Simulation summary

Within r²SCANh, 2-MnP4 (space group P-1) is found to have a net spin moment of 0.00 μ_B/atom.
Within RPBE, perovskite CrSmO3 (remark: in its own antiferromagnetic order; 4f moments left out) is found to have a net spin moment of 0.00 μ_B/atom.